Simulation summary

CaScSb [I4/mmm] by LAK (remark: doubtful: it includes the strain energy of another functional's geometry) -> E_f -0.8 eV per atom
Zn3Ge3P3SbAs2 [Cm] by DFT (r2SCAN) -> E_f -0.2 eV per atom
SiSTe [R-3m] by rev-vdW-DF2 (remark: doubtful: it includes the strain energy of another functional's geometry) -> E_f -0.2 eV per atom
Mg2Rh [C2/c] by DFT (r2SCAN) -> E_f -0.3 eV per atom
In3As2Sb [Pmn21] by PET-MAD-S 1.6 (machine-learned potential) -> E_f -0.3 eV per atom
K4AuICl2 [P2/m] by SOGGA (remark: doubtful: it includes the strain energy of another functional's geometry) -> E_f -1.3 eV per atom
InGa4Bi5 [I-4m2] by SevenNet-l3i5 (machine-learned potential) -> E_f 0.0 eV per atom
Ti2PtNiGe2 [R3m] by RPA@r²SCAN -> E_f -0.7 eV per atom